In6Se3TeS2 (space group Cm, No. 8) by PBE+D3(BJ) => calculated electronic band gap 0.48 eV
NbMo (space group Cmmm), (100) surface, 11.3 Å film by PET-OMAD-S (machine-learned potential) => specific surface energy 3.12 J m⁻²
Ga4Al3As7 (space group Cm), neutral As vacancy (site 7 of 7), 28-atom cell, from the pure elements by PET-OMat-S (machine-learned potential) => formation energy 3.05 eV
PdTeSe (space group P3m1, No. 156), neutral missing Pd atom, 27-atom cell, from the pure elements by WC (remark: doubtful: it includes the strain energy of another functional's geometry) => formation energy 1.39 eV